DFT results

[r2SCAN+rVV10] bismuth oxide (010) [P21/c] on calcium dialuminate (110) [C2/c]: interfacial work of separation = 1.57 J/m2, minimum distance across the interface d_min = 1.75 Å, interfacial dipole = 0.159 eV
[r2SCAN+rVV10] barium hexafluorogermanate (11-20) [R-3m] on copper gallium sulfide (101) [I-42d]: interfacial work of separation = 0.230 J/m2, minimum distance across the interface d_min = 2.35 Å, interfacial dipole = -0.191 eV
[r2SCAN+rVV10] I-42d CuGaS2(110) on C2221 Y3TaO7(100): interfacial work of separation = 0.885 J/m2, minimum distance across the interface d_min = 1.85 Å, interfacial dipole = 1.85 eV
[r2SCAN+rVV10] tungsten monoboride (001) [I41/amd] on diiron boride (001) [I4/mcm]: interfacial work of separation = 6.28 J/m2, minimum distance across the interface d_min = 1.84 Å, Φ(WB) − Φ(Fe2B) = -0.605 eV
[r2SCAN+rVV10] F-43m AlAs(110) on Cc Cu2SiSe3(010): interfacial work of separation = 1.57 J/m2, minimum distance across the interface d_min = 2.33 Å, interfacial dipole = -0.376 eV
[r2SCAN+rVV10] manganese(II) fluoride (101) [P42/mnm] on iron(II) fluoride (101) [P42/mnm], coincidence cell 2: interfacial work of separation = 1.38 J/m2, minimum distance across the interface d_min = 2.09 Å, interfacial dipole = 0.0824 eV
[r2SCAN+rVV10] gallium(III) selenide (010) [Cc] on gallium arsenide (110) [F-43m]: interfacial work of separation = 1.20 J/m2, minimum distance across the interface d_min = 2.42 Å, interfacial dipole = -0.304 eV
[r2SCAN+rVV10] R-3 ZnPdF6(0001) on P63/mmc MoSe2(0001): interfacial work of separation = 0.458 J/m2, minimum distance across the interface d_min = 2.91 Å, interfacial dipole = 2.84 eV
[r2SCAN+rVV10] ruthenium aluminide (110) in contact with magnesium oxide (001) (remark: this method failed a lab check: a work of adhesion's change between two substrates): interfacial work of separation = 0.900 J/m2, work of adhesion (capped at twice the metal surface energy) = 0.899 J/m2, contact angle = 132 °
[r2SCAN+rVV10] tin (101) [I41/amd] on tungsten diphosphide (010) [Cmc21], coincidence cell 4: interfacial work of separation = 1.38 J/m2, minimum distance across the interface d_min = 2.56 Å, Φ(Sn) − Φ(WP2) = -0.839 eV
[r2SCAN+rVV10] aluminum (111) [Fm-3m] on potassium tetrafluoroaluminate (102) [P4/mbm], coincidence cell 3 (remark: this method failed a lab check: work of separation): interfacial work of separation = 0.198 J/m2
[r2SCAN+rVV10] Im-3m Cr(110) on Pm-3m LiTl(110): interfacial work of separation = 2.46 J/m2, minimum distance across the interface d_min = 2.79 Å, Φ(Cr) − Φ(LiTl) = 1.10 eV
[r2SCAN+rVV10] magnesium silicide (111) [Fm-3m] on lanthanum oxide (01-11) [P-3m1], coincidence cell 2: interfacial work of separation = 0.963 J/m2, minimum distance across the interface d_min = 1.99 Å, interfacial dipole = 1.34 eV
[r2SCAN+rVV10] zinc tin phosphide (110) [I-42d] on strontium titanate (100) [Pm-3m], coincidence cell 4: interfacial work of separation = 0.786 J/m2, minimum distance across the interface d_min = 2.09 Å, interfacial dipole = 0.570 eV
[r2SCAN+rVV10] magnesium (0001) [P63/mmc] on NdZn (111) [Pm-3m]: interfacial work of separation = 1.63 J/m2, minimum distance across the interface d_min = 2.62 Å, Φ(Mg) − Φ(NdZn) = 0.221 eV
[r2SCAN+rVV10] zinc aluminum telluride (100) [I-4] on barium stannate (110) [Pm-3m], coincidence cell 3: interfacial work of separation = 0.501 J/m2, minimum distance across the interface d_min = 1.73 Å, interfacial dipole = 0.0200 eV